Simulation summary

Q: What does r2SCAN give for an O atom (bonded to 3 In; 2.98 Å from the defect) at an O vacancy holding one H (charge -1; as H on metal; the missing O was bonded to 3 In; nearest metals In at 1.8 Å, In at 1.9 Å, In at 2.2 Å, In at 3.5 Å and In at 3.5 Å) in amorphous In2O3 (a-In2O3) (remark: not checked against measurements; a learned potential made the glass; it may ionize in a larger cell; metals trap two of the electrons, and in HSE06 such forms are almost never as stable as charge +1; without the cell's charged background, about 0.2 eV higher per unit of positive charge; with the core hole its sign may differ)?
A: The initial-state O 1s binding-energy shift (relative to its element's mean in the defect-free film) is -0.37 eV and the initial-state O 1s binding-energy shift (relative to the same atom without the defect) is -0.27 eV.

Q: What does r2SCAN give for an O atom (bonded to 1 In, 1 Ga and 1 Zn; 2.73 Å from the defect) at an O vacancy holding one H (charge +1; as H on metal; the missing O was bonded to 1 In and 2 Ga; nearest metals Ga at 1.8 Å, Ga at 1.8 Å, In at 2.2 Å, Zn at 3.4 Å and In at 3.4 Å) in amorphous InGaZnO4 of low density (5.53 g/cm³) (remark: not checked against measurements; a learned potential made the glass; without the cell's charged background, about 0.2 eV higher per unit of positive charge; with the core hole its sign may differ)?
A: The initial-state O 1s binding-energy shift (relative to its element's mean in the defect-free film) is 0.15 eV and the initial-state O 1s binding-energy shift (relative to the same atom without the defect) is 0.30 eV.

Q: What does r2SCAN give for an O atom (bonded to 4 In; 3.21 Å from the defect) at an O vacancy (charge 0; the missing O was bonded to 4 In; nearest metals In at 1.9 Å, In at 2.1 Å, In at 2.3 Å, In at 3.0 Å and Ga at 3.2 Å) in a-In-Ga-O (cation ratio In:Ga = 3:1) (remark: not checked against measurements; a learned potential made the glass; it may ionize in a larger cell; with the core hole its sign may differ)?
A: The initial-state O 1s binding-energy shift (relative to its element's mean in the defect-free film) is 0.08 eV and the initial-state O 1s binding-energy shift (relative to the same atom without the defect) is -0.11 eV.

Task: estimate the r2SCAN result for an O atom (bonded to 4 In; 3.93 Å from the defect) at interstitial H (charge +1; as a hydroxyl; nearest metals In at 2.4 Å, In at 2.5 Å, Ga at 2.6 Å, In at 2.8 Å and In at 3.0 Å) in amorphous mixed oxide of indium, gallium and zinc in the atomic proportions 2:1:1 (remark: not checked against measurements; a learned potential made the glass; without the cell's charged background, about 0.2 eV higher per unit of positive charge; with the core hole its sign may differ).
Answer: initial-state O 1s binding-energy shift (relative to its element's mean in the defect-free film) 0.03 eV and initial-state O 1s binding-energy shift (relative to the same atom without the defect) 0.09 eV

Q: What does r2SCAN give for an O atom (bonded to 1 In, 1 Ga and 1 Zn; 3.26 Å from the defect) at interstitial H (charge +1; as a hydroxyl; nearest metals Ga at 2.4 Å, Zn at 2.5 Å, Ga at 2.9 Å, In at 3.0 Å and In at 3.0 Å) in amorphous In-Ga-Zn oxide (In:Ga:Zn = 1:3:2) (remark: not checked against measurements; a learned potential made the glass; without the cell's charged background, about 0.2 eV higher per unit of positive charge; with the core hole its sign may differ)?
A: The initial-state O 1s binding-energy shift (relative to its element's mean in the defect-free film) is -0.10 eV and the initial-state O 1s binding-energy shift (relative to the same atom without the defect) is 0.51 eV.

Q: What does r2SCAN give for an O atom (of a hydroxyl; neighbours Zn at 1.90 Å (which has 4 O), In at 2.34 Å (4 O); H at 0.971 Å; 0.97 Å from the defect) at interstitial H (charge -1; as a hydroxyl; nearest metals Zn at 2.3 Å, Zn at 2.4 Å, In at 2.7 Å, In at 2.7 Å and In at 3.1 Å) in amorphous In-Ga-Zn oxide (In:Ga:Zn = 5:1:6) (remark: not checked against measurements; a learned potential made the glass; metals trap two of the electrons, and in HSE06 such forms are almost never as stable as charge +1; includes a lasting rearrangement of the glass; without the cell's charged background, about 0.2 eV higher per unit of positive charge; with the core hole its sign may differ)?
A: The initial-state O 1s binding-energy shift (relative to its element's mean in the defect-free film) is 0.02 eV and the initial-state O 1s binding-energy shift (relative to the same atom without the defect) is 0.19 eV.

Task: estimate the r2SCAN result for an O atom (bonded to 2 In and 2 Zn; 2.70 Å from the defect) at an O vacancy (charge 0; the missing O was bonded to 3 In; nearest metals In at 1.8 Å, In at 1.9 Å, In at 2.5 Å, In at 3.2 Å and Zn at 3.5 Å) in amorphous mixed oxide of indium, gallium and zinc in the atomic proportions 2:1:2 (remark: not checked against measurements; a learned potential made the glass; with the core hole its sign may differ).
Answer: initial-state O 1s binding-energy shift (relative to its element's mean in the defect-free film) 0.33 eV and initial-state O 1s binding-energy shift (relative to the same atom without the defect) 0.21 eV

Q: What does r2SCAN give for an O atom (bonded to 2 In, 1 Ga and 1 Zn; 3.94 Å from the defect) at an O vacancy holding one H (charge +1; as H on metal; the missing O was bonded to 1 In, 1 Ga and 2 Zn; nearest metals Zn at 1.9 Å, Zn at 1.9 Å, In at 2.3 Å, Ga at 2.9 Å and Ga at 3.6 Å) in amorphous mixed oxide of indium, gallium and zinc in the atomic proportions 1:1:2 (remark: not checked against measurements; a learned potential made the glass; without the cell's charged background, about 0.2 eV higher per unit of positive charge; with the core hole its sign may differ)?
A: The initial-state O 1s binding-energy shift (relative to its element's mean in the defect-free film) is 0.26 eV and the initial-state O 1s binding-energy shift (relative to the same atom without the defect) is 0.07 eV.

Q: What does r2SCAN give for an O atom (bonded to 3 Ga; 1.87 Å from the defect) at interstitial H (charge +1; as a hydroxyl; nearest metals Ga at 2.4 Å, Ga at 2.4 Å, Ga at 2.7 Å, Ga at 2.8 Å and Ga at 3.2 Å) in amorphous mixed oxide of indium, gallium and zinc in the atomic proportions 1:2:1 (remark: not checked against measurements; a learned potential made the glass; includes a lasting rearrangement of the glass; without the cell's charged background, about 0.2 eV higher per unit of positive charge; with the core hole its sign may differ)?
A: The initial-state O 1s binding-energy shift (relative to its element's mean in the defect-free film) is 0.42 eV and the initial-state O 1s binding-energy shift (relative to the same atom without the defect) is 0.71 eV.

Q: What does r2SCAN give for an O atom (bonded to 1 In and 3 Zn; 3.00 Å from the defect) at an O vacancy holding one H (charge -1; as H on metal; the missing O was bonded to 1 In, 1 Ga and 2 Zn; nearest metals Zn at 1.6 Å, In at 1.6 Å, Zn at 2.1 Å, Zn at 2.4 Å and Ga at 2.9 Å) in amorphous In-Ga-Zn oxide (In:Ga:Zn = 1:1:4) (remark: not checked against measurements; a learned potential made the glass; it may ionize in a larger cell; metals trap two of the electrons, and in HSE06 such forms are almost never as stable as charge +1; without the cell's charged background, about 0.2 eV higher per unit of positive charge; with the core hole its sign may differ)?
A: The initial-state O 1s binding-energy shift (relative to its element's mean in the defect-free film) is -0.29 eV and the initial-state O 1s binding-energy shift (relative to the same atom without the defect) is -0.19 eV.

Q: What does r2SCAN give for an O atom (bonded to 4 Zn; 2.91 Å from the defect) at interstitial H (charge +1; as a hydroxyl; nearest metals Zn at 2.3 Å, Zn at 2.3 Å, Zn at 2.5 Å, Zn at 2.5 Å and In at 2.6 Å) in a-In-Zn-O (cation ratio In:Zn = 1:3) (remark: not checked against measurements; a learned potential made the glass; without the cell's charged background, about 0.2 eV higher per unit of positive charge; with the core hole its sign may differ)?
A: The initial-state O 1s binding-energy shift (relative to its element's mean in the defect-free film) is 0.07 eV and the initial-state O 1s binding-energy shift (relative to the same atom without the defect) is 0.14 eV.

Q: What does r2SCAN give for an O atom (bonded to 3 In and 1 Ga; to 2 In and 2 Zn without the defect; 3.56 Å from the defect) at interstitial H (charge -1; as a hydroxyl; nearest metals In at 2.5 Å, In at 2.6 Å, In at 2.7 Å, Zn at 2.8 Å and In at 2.8 Å) in amorphous mixed oxide of indium, gallium and zinc in the atomic proportions 3:1:1 (remark: not checked against measurements; a learned potential made the glass; metals trap two of the electrons, and in HSE06 such forms are almost never as stable as charge +1; includes a lasting rearrangement of the glass; without the cell's charged background, about 0.2 eV higher per unit of positive charge; with the core hole its sign may differ)?
A: The initial-state O 1s binding-energy shift (relative to its element's mean in the defect-free film) is -0.47 eV and the initial-state O 1s binding-energy shift (relative to the same atom without the defect) is -0.93 eV.

Q: What does r2SCAN give for an O atom (bonded to 2 In and 1 Ga; 3.65 Å from the defect) at interstitial H (charge -1; as H on metal; nearest metals In at 1.8 Å, In at 2.0 Å, Ga at 2.8 Å, In at 3.0 Å and In at 3.6 Å) in a-In-Ga-O (cation ratio In:Ga = 1:2) (remark: not checked against measurements; a learned potential made the glass; usually not the lowest form at this charge; includes a lasting rearrangement of the glass; without the cell's charged background, about 0.2 eV higher per unit of positive charge; with the core hole its sign may differ)?
A: The initial-state O 1s binding-energy shift (relative to its element's mean in the defect-free film) is -0.67 eV and the initial-state O 1s binding-energy shift (relative to the same atom without the defect) is -0.09 eV.

Q: What does r2SCAN give for an O atom (bonded to 2 In, 1 Ga and 1 Zn; 3.60 Å from the defect) at an O vacancy (charge 0; the missing O was bonded to 1 In, 1 Ga and 2 Zn; nearest metals Ga at 1.8 Å, Zn at 1.9 Å, Zn at 2.4 Å, In at 2.5 Å and In at 3.4 Å) in amorphous mixed oxide of indium, gallium and zinc in the atomic proportions 3:1:2 (remark: not checked against measurements; a learned potential made the glass; with the core hole its sign may differ)?
A: The initial-state O 1s binding-energy shift (relative to its element's mean in the defect-free film) is -0.28 eV and the initial-state O 1s binding-energy shift (relative to the same atom without the defect) is 0.04 eV.

Task: estimate the r2SCAN result for an O atom (bonded to 3 In; 3.88 Å from the defect) at an O vacancy holding two H (charge +2; as one H on metal and a hydroxyl; the missing O was bonded to 2 In, 1 Ga and 1 Zn; nearest metals In at 1.6 Å, Ga at 2.4 Å, In at 2.5 Å, Zn at 2.8 Å and In at 3.7 Å) in amorphous In-Ga-Zn oxide (In:Ga:Zn = 4:1:1) (remark: not checked against measurements; a learned potential made the glass; without the cell's charged background, about 0.2 eV higher per unit of positive charge; with the core hole its sign may differ).
Answer: initial-state O 1s binding-energy shift (relative to its element's mean in the defect-free film) 0.13 eV and initial-state O 1s binding-energy shift (relative to the same atom without the defect) 0.62 eV

Task: estimate the r2SCAN result for an O atom (bonded to 1 In and 2 Ga; 2.98 Å from the defect) at an O vacancy holding one H (charge -1; as H on metal; the missing O was bonded to 1 In and 2 Ga; nearest metals Ga at 1.6 Å, Ga at 2.2 Å, In at 2.5 Å, Ga at 2.7 Å and Ga at 3.5 Å) in amorphous In-Ga-Zn oxide (In:Ga:Zn = 2:3:1) (remark: not checked against measurements; a learned potential made the glass; it may ionize in a larger cell; metals trap two of the electrons, and in HSE06 such forms are almost never as stable as charge +1; without the cell's charged background, about 0.2 eV higher per unit of positive charge; with the core hole its sign may differ).
Answer: initial-state O 1s binding-energy shift (relative to its element's mean in the defect-free film) -0.63 eV and initial-state O 1s binding-energy shift (relative to the same atom without the defect) -0.42 eV

Task: estimate the r2SCAN result for an O atom (bonded to 3 In and 1 Ga; to 2 In and 1 Ga without the defect; 3.36 Å from the defect) at interstitial H (charge -1; as a hydroxyl; nearest metals Zn at 2.4 Å, Zn at 2.5 Å, In at 2.6 Å, In at 2.6 Å and In at 2.7 Å) in amorphous mixed oxide of indium, gallium and zinc in the atomic proportions 2:1:3 (remark: not checked against measurements; a learned potential made the glass; metals trap two of the electrons, and in HSE06 such forms are almost never as stable as charge +1; includes a lasting rearrangement of the glass; without the cell's charged background, about 0.2 eV higher per unit of positive charge; with the core hole its sign may differ).
Answer: initial-state O 1s binding-energy shift (relative to its element's mean in the defect-free film) 0.44 eV and initial-state O 1s binding-energy shift (relative to the same atom without the defect) 0.21 eV

Q: What does r2SCAN give for an O atom (bonded to 3 Ga; 3.60 Å from the defect) at interstitial H (charge +1; as a hydroxyl; nearest metals Ga at 2.2 Å, Ga at 2.3 Å, Ga at 2.6 Å, Ga at 2.8 Å and Ga at 3.4 Å) in a-Ga-Zn-O (cation ratio Ga:Zn = 2:1) (remark: not checked against measurements; a learned potential made the glass; without the cell's charged background, about 0.2 eV higher per unit of positive charge; with the core hole its sign may differ)?
A: The initial-state O 1s binding-energy shift (relative to its element's mean in the defect-free film) is 0.08 eV and the initial-state O 1s binding-energy shift (relative to the same atom without the defect) is 0.06 eV.

Q: What does r2SCAN give for an O atom (bonded to 1 Ga and 3 Zn; 3.86 Å from the defect) at interstitial H (charge +1; as a hydroxyl; nearest metals Zn at 2.4 Å, Zn at 2.4 Å, Zn at 2.6 Å, Zn at 2.8 Å and Zn at 2.8 Å) in amorphous Ga-Zn oxide (Ga:Zn = 1:5) (remark: not checked against measurements; a learned potential made the glass; includes a lasting rearrangement of the glass; without the cell's charged background, about 0.2 eV higher per unit of positive charge; with the core hole its sign may differ)?
A: The initial-state O 1s binding-energy shift (relative to its element's mean in the defect-free film) is -0.30 eV and the initial-state O 1s binding-energy shift (relative to the same atom without the defect) is -0.05 eV.

Task: estimate the r2SCAN result for an O atom (bonded to 2 In and 2 Ga; 3.13 Å from the defect) at interstitial H (charge -1; as a hydroxyl; nearest metals Ga at 2.4 Å, Ga at 2.5 Å, Ga at 2.9 Å, In at 3.1 Å and Ga at 3.3 Å) in amorphous mixed oxide of indium, gallium and zinc in the atomic proportions 1:4:1 (remark: not checked against measurements; a learned potential made the glass; metals trap two of the electrons, and in HSE06 such forms are almost never as stable as charge +1; without the cell's charged background, about 0.2 eV higher per unit of positive charge; with the core hole its sign may differ).
Answer: initial-state O 1s binding-energy shift (relative to its element's mean in the defect-free film) -0.22 eV and initial-state O 1s binding-energy shift (relative to the same atom without the defect) 0.03 eV

Q: What does r2SCAN give for an O atom (bonded to 1 In, 1 Ga and 1 Zn; 2.83 Å from the defect) at interstitial H (charge -1; as H on metal; nearest metals In at 1.8 Å, Ga at 2.3 Å, Ga at 2.7 Å, Zn at 2.8 Å and Zn at 3.0 Å) in amorphous In-Ga-Zn oxide (In:Ga:Zn = 4:2:3) (remark: not checked against measurements; a learned potential made the glass; usually not the lowest form at this charge; without the cell's charged background, about 0.2 eV higher per unit of positive charge; with the core hole its sign may differ)?
A: The initial-state O 1s binding-energy shift (relative to its element's mean in the defect-free film) is 0.05 eV and the initial-state O 1s binding-energy shift (relative to the same atom without the defect) is 0.09 eV.

Task: estimate the r2SCAN result for an O atom (bonded to 1 In, 1 Ga and 1 Zn; 2.56 Å from the defect) at interstitial H (charge -1; as H on metal; nearest metals In at 1.8 Å, In at 1.9 Å, Ga at 2.7 Å, Ga at 3.2 Å and In at 3.4 Å) in amorphous mixed oxide of indium, gallium and zinc in the atomic proportions 2:2:1 (remark: not checked against measurements; a learned potential made the glass; usually not the lowest form at this charge; without the cell's charged background, about 0.2 eV higher per unit of positive charge; with the core hole its sign may differ).
Answer: initial-state O 1s binding-energy shift (relative to its element's mean in the defect-free film) -0.88 eV and initial-state O 1s binding-energy shift (relative to the same atom without the defect) -0.44 eV

Task: estimate the r2SCAN result for an O atom (neighbours Zn at 1.89 Å (which has 3 O), Zn at 1.94 Å (3 O), Zn at 1.99 Å (4 O), In at 2.23 Å (6 O); 3.45 Å from the defect) at an O vacancy (charge +2; the missing O was bonded to 4 Zn; nearest metals Zn at 2.1 Å, Zn at 2.5 Å, Zn at 2.6 Å, Zn at 2.7 Å and Zn at 3.7 Å) in amorphous In-Zn oxide (In:Zn = 1:5) (remark: not checked against measurements; a learned potential made the glass; includes a lasting rearrangement of the glass; without the cell's charged background, about 0.2 eV higher per unit of positive charge; with the core hole its sign may differ).
Answer: initial-state O 1s binding-energy shift (relative to its element's mean in the defect-free film) 0.63 eV and initial-state O 1s binding-energy shift (relative to the same atom without the defect) 0.62 eV